Calculated properties

Within HSE06 + Boltzmann transport with a constant mean free path, Pt2Y (space group Fd-3m) (at the r2SCAN equilibrium geometry) (remark: the same calculation in r2SCAN missed its lab check) is found to have a low-field Hall coefficient R0 at T = 295 K of 2.77 ×10⁻¹⁰ m³/C.

H interstitial in 1:2:1 (In:Ga:Zn) amorphous In-Ga-Zn oxide (number of atoms: 171, sample index: 8, Fermi level: CBM, reference: ½H2) was studied in DD-PBE0 (remark: a learned potential made the glass; not checked against measurements; includes a lasting rearrangement of the glass), where its energy of formation at the most favourable site as a hydroxyl group with two neighbouring trapped electrons (charge -1) equals -1.24 eV.

the gas-phase reaction [AlH2(SH)]2 → 2 AlH2(SH) was studied in ωB97M(2)//PBE0-D3(BJ) (remark: not checked against measurements), where its ΔH_diss at 298 K equals 153.0 kJ mol⁻¹.

Within r2SCAN+rVV10, the reaction O-H* + SiMe3(NMe2) → O-SiMe3* + HNMe2 (SiMe3(NMe2) = (dimethylamino)trimethylsilane) on amorphous Si2N2O with surface coverages of 1.7 nm⁻² for NH2, 3.4 nm⁻² for OH and 3.4 nm⁻² for NH (A = 1.18 nm² per cell) (remark: its edge-sharing tetrahedra may be unusually reactive; one patch of a glass that a learned potential made; the slab has a lower form) is found to have a newly formed Si-O bond length in the product of 1.65 Å.

wurtzite AlN with In on 8.33% of the cation sites, with the dopants filling whole columns along c (stress-free, Al44In4N48 cell) was studied in DFT (LDA), where its static relative permittivity εr normal to c at constant strain equals 8.39 and its static dielectric constant parallel to c at constant strain, ε∥^S equals 9.83.

the splitting of surface-bound NH into adsorbed hydrogen and nitrogen atoms on Si-terminated CoSi2(111) was studied in optB88-vdW//rev-vdW-DF2 (remark: not checked against measurements; the surface itself rearranges), where its surface reaction energy ΔE, each adsorbate in its own cell equals 0.64 eV.

the aqueous cleavage of the Si-O bond of Si(CH3)3-OSi(OH)3 (a cluster model of a silylated oxide or low-k film) by HO2⁻ (keeping its O-O bond) (3 further explicit waters, etchant at 1 mol/L, associative path) was studied in ωB97M-V/C-PCM//B3LYP-D4 (remark: this method missed its lab check), where its ΔG(separated reactants → reactant complex) at 25 °C equals -16.1 kJ mol⁻¹, its ΔG of the adduct intermediate with respect to the separate reactants at 25 °C equals 45.9 kJ mol⁻¹, its free energy of the second transition state (Si–O bond breaking) relative to the isolated reactants at 25 °C equals 60.6 kJ mol⁻¹ and its Gibbs energy ΔG of the post-reactive complex relative to the reactants at infinite separation (25 °C) equals 4.1 kJ mol⁻¹.

Within optB88-vdW//rev-vdW-DF2, the reaction MoNF3* + H* → MoNF2* + HF* on Mo/N-terminated β-Mo2N(001) (remark: this method puts whole depositions too far uphill) is found to have a surface reaction energy ΔE, each adsorbate in its own cell of 1.93 eV.

Within DD-PBE0 on HSE06 geometries, the Nb_Si defect in low quartz (O2Si) (charge 0, spin 1/2, about C2 symmetry, nucleus: Si with 4 O at 1.60 to 1.62 Å, 3.22 Å from the atom with the most spin, mean of 2 alike) (remark: the isotropic part lacks core polarization) is found to have an isotropic HFCC of ²⁹Si of -15.7 MHz and an axial spin-dipolar term b of the ²⁹Si A-tensor (A∥ = a_iso + 2b) of -1.17 MHz.

The reaction O-H* + Hf(NEtMe)4 → O-Hf(NEtMe)3* + HNEtMe (Hf(NEtMe)4 = tetrakis(ethylmethylamido)hafnium) on non-crystalline Al2O3 with 7.2 surface OH groups per square nanometer (2.22 nm² slab cell, gas phase at 10 Pa) was studied in transition-state theory on ωB97M-V//r2SCAN+rVV10 (remark: r2SCAN+rVV10 missed its lab check on sticking probabilities; an upper limit; no saddle was found; one patch of a glass that a learned potential made; the slab has a lower form; with estimated vibrations), where its log10 of the reaction probability at 250 °C equals 0.0.

Within RPBE ΔSCF on r2SCAN+rVV10 geometries, a C atom (bonded to H and 2 C, and to Ta of the surface; C-C 1.37 to 1.49 Å, C-surface Ta 2.78 Å; one of 2 alike) of intact adsorbed pyridine on adsorbate-free cubic-phase TaN(100) with structural distortion (0.65 nm⁻² coverage) (remark: not checked against measurements; the thin slab distorts; the surface is metastable, as it has a lower form; the slab is probably too thin, so it may be 0.4 eV off) is found to have a core-level C 1s binding-energy shift (relative to C bonded to H and 2 C in gaseous pyridine, 1.39 and 1.39 Å from its heavy neighbours, after adding the adsorbate-free surface's work function) of -2.91 eV.

Within r2SCAN+rVV10 on rescaled PBEsol geometries, the solute Ag on the (111) surface of Ni (space group Fm-3m) (unreconstructed, with the B step (close-packed, with a triangular microfacet), on the vicinal (332) surface with terraces 11.3 Å wide, one Ag per 7.3 Å of step) (remark: not checked against measurements) is found to have an energetic preference for the best step site over the best terrace site (positive for accumulation at steps) of 0.41 eV, a change in step line energy upon Ag segregation from the terrace to the step edge of -56 meV/Å, a base-10 logarithm of the occupation of the most favourable step site relative to the most favourable terrace site (dilute Boltzmann approximation, 25 °C) of 7.0, a base-10 logarithm of the occupation of the most favourable step site relative to the most favourable terrace site (dilute Boltzmann approximation, 200 °C) of 4.4 and a base-10 logarithm of the occupation of the most favourable step site relative to the most favourable terrace site (dilute Boltzmann approximation, 400 °C) of 3.1.